## (001)-oriented polar orthorhombic Hf$_{0.5}$Zr$_{0.5}$O$_2$ (space group Pca2_1) between short-circuited (110)-oriented molybdenum electrodes, 8-cation-layer ordered-alloy film, bcc-Mo electrodes strained to the film lattice, monodomain, sharp interfaces, P relative to cubic fluorite, top interface with 1/6 extra O per terminal cation
TASK on r2SCAN+rVV10 geometries results
remark: not checked against measurements
interface-averaged electron Schottky barrier in the up-polarized state minus that in the down-polarized state: 0.10 eV